Simulation summary

[PBEsol] Sn4Ni (space group I4/mmm), -1.2% (001) biaxial strain: electronic DOS in a window of about ±0.2 eV centered on the Fermi energy = 0.461 states/eV per atom, mean biaxial stress (tension positive) = -2.085 GPa
[r2SCAN+SOC] Hf2CN (space group Pnnm): calculated electronic band gap = 0.00 eV
[N12] NiCo3GeSi3 (space group R3): formation energy = -0.73 eV/atom
[r²SCAN] K4H3F (space group I4/mmm), under 1.5 GPa: relative volume change = -6.901 %
[r2SCAN+SOC] iridium monoboride (space group Immm): electronic DOS in a window of about ±0.2 eV centered on the Fermi energy = 0.325 states/eV per atom, average Fermi velocity = 4.957 10⁵ m/s
[HSE06+D3(BJ)] Fe3CoS4 (space group I-42m): electronic DOS in a window of about ±0.4 eV centered on the Fermi energy = 0.216 states/eV per atom, G_VRH = 47.13 GPa, Young's modulus E in the Hill approximation = 115.7 GPa, highest Gamma-point phonon wavenumber of the calculated cell = 473.9 cm-1, mixing energy relative to FeS and CoS in the P4/nmm structure = -27.06 meV per atom, ν (Hill average) = 0.227
[PBEsol+DMFT] Ti2MoSn (space group P4/mmm): largest long-lived d-shell local moment in the paramagnetic state = 0.095 μ_B, instantaneous d-shell moment (maximum over sites) = 1.706 μ_B, quasiparticle mass enhancement factor m*/mb = 1.170
[LDA] SrCa3S4 (space group P4/mmm): B0 = 65 GPa
[LDA] Sc3ZnC (space group P63/m), on the lattice of Sc3ZnO: electronic DOS in a window of about ±0.2 eV centered on the Fermi energy = 0.710 states/eV per atom
[HSE06+D3(BJ)] ordered In0.5Ga0.5S0.25Se0.75 (space group Pm): calculated electronic band gap = 1.43 eV
[r²SCAN] IrTi2Si2 (space group P4/mbm): unit-cell edge length a = 6.103 angstrom, unit-cell parameter c = 3.912 angstrom, ρ = 7.843 g cm⁻³, avg. NN distance rNN = 2.461 angstrom
[optB88-vdW] CsKH2S2 (space group Pm), -1% biaxial strain in the (100) plane: volume per atom = 26.6 Å³ per atom
[SG4] AgBSSe (space group I2_12_12_1) (remark: doubtful: it includes the strain energy of another functional's geometry): formation energy = -0.15 eV/atom
[r²SCAN] MnRhPtIn (space group F-43m): formation energy = -0.59 eV/atom
[r2SCAN-L] W4TiC5 (space group P-6m2): formation energy = -0.24 eV/atom
[HSE06] Al2GaBN4 (space group Pm): calculated electronic band gap = 3.95 eV
[r2SCAN+D3(BJ)] PtHfS4 (space group P-3m1): volume per atom = 20.6 Å³ per atom
[r2SCAN+D3(BJ)] Ca2SrTi2O7 (space group I4/mmm): electron band mass = 0.62 m_0
[SG4] lithium hexafluorostannate (space group P-31m): lowest zone-center optical phonon frequency (negative if imaginary) = 166.5 cm-1, orientationally averaged electronic relative permittivity εr,∞ = 2.245, directionally averaged long-wavelength refractive index = 1.498, double refraction (ne − no) = 0.004
[r²SCAN] SnMnSr2O6 (space group I4/m), +2.4% (001) biaxial strain: volume per atom = 12.5 Å³ per atom
[PBEsol] In2Te (space group C2/m), -1.5% (001) biaxial strain: electronic DOS in a window of about ±0.2 eV centered on the Fermi energy = 0.355 states/eV per atom, strain-induced change in total energy = 3.187 meV per atom, mean biaxial stress (tension positive) = -0.981 GPa
[HSE06] Al2Cs2As2S (space group C2/m), under 8 GPa (remark: without LO-TO splitting): highest Γ-point phonon frequency = 502 cm-1
[PBEsol] SnCdNa2S4 (space group I-4): lowest zone-center optical phonon frequency (negative if imaginary) = 67.40 cm-1, orientationally averaged electronic relative permittivity εr,∞ = 4.631, directionally averaged long-wavelength refractive index = 2.152, double refraction (ne − no) = 0.041
[PBEsol] SrMg2Zr2O7 (space group Imm2), on the lattice of SrMg2Ti2O7: calculated direct band gap = 3.926 eV